First-principles data

crystal	case	functional	remark	result
pristine Co(0001)	inhibitor layer of (dimethylamino)trimethylsilane (bound by SiMe3(NMe2) → SiC5H14N* + ½ H2), surface cell area 1.47 nm², 0.7 molecules nm⁻²	r²SCAN+rVV10	-	fractional surface coverage by the molecules' van der Waals spheres 0.28; diameter of the largest gap in the layer 7.5 angstrom; mean height of the topmost atoms of the molecules above the surface 5.9 angstrom
solid Fe(C5Me5)2	molecular crystal, space group Cmce, 2 formula units per primitive cell	r²SCAN-D4//rev-vdW-DF2	the same calculation in rev-vdW-DF2 missed its lab check on differences between like compounds; melting and decomposition are ignored; this method overstates metal-organics' vapor pressures, on average over tenfold	log10 vapour pressure (Pa) at 25 °C -1.6; log10 vapour pressure (Pa) at 125 °C 2.7; log10 vapour pressure (Pa) at 175 °C 4.0; log10 vapour pressure (Pa) at 225 °C 5.1; temperature for a sublimation pressure of 1 Torr 382 K
amorphous multicomponent oxide with In, Ga and Zn cations in a mole ratio of 1:1:2	O atom (bonded to 2 Ga and 1 Zn; 3.11 Å from the defect) at an O vacancy (charge 0; the missing O was bonded to 1 In and 2 Ga; nearest metals Ga at 1.5 Å, Ga at 1.6 Å, In at 2.3 Å, Zn at 3.1 Å and Ga at 3.4 Å)	DFT (r2SCAN)	not checked against measurements; a learned potential made the glass; with the core hole its sign may differ	ΔEB(O 1s, initial state) with respect to the pristine-film O average -0.41 eV; change in the atom's initial-state O 1s binding energy on introducing the defect 0.05 eV
isolated Co adatom on Al(111) at an A step (square microfacet)	-	transition-state theory on r²SCAN+rVV10	this method missed its lab check on barriers; the adatom is metastable, as it's lower once it enters or rearranges the surface	rate constant k(25 °C) per path for terrace hops 1.9e+10 s⁻¹; rate constant k(100 °C) per path for terrace hops 5.3e+10 s⁻¹